Computed values

At the r²SCAN level, an extra O atom in amorphous Ni55W45 (in one cell, at the highest saddle of the easiest endless path, with nearby atoms Ni 1.85, W 2.04, W 2.05, W 2.07, Ni 2.14, W 2.49 Å away) (remark: a learned potential made the glass) shows a lowest (imaginary) vibrational frequency of O in the frozen host, of three modes of 270 cm⁻¹, an O vibrational frequency (host atoms fixed, middle of three modes) of 517 cm⁻¹ and a vibrational frequency ν_max of O (highest of 3 modes, fixed host) of 582 cm⁻¹.